According to HSE06 hybrid DFT, interstitial Mn in diamond-cubic Ge (Fd-3m) (at the measured lattice, charge +1, spin 2, about C3v symmetry, nucleus: Ge with 4 Ge at 2.45 to 2.51 Å and 1 Mn at 2.86 Å, 2.86 Å from the atom with the most spin, mean of 3 alike) (remark: the isotropic part lacks core polarization) has a ⁷³Ge isotropic HF parameter a of -3.06 MHz and a uniaxial part (A∥ − A_iso)/2 of the Ge-73 hyperfine tensor of -0.58 MHz.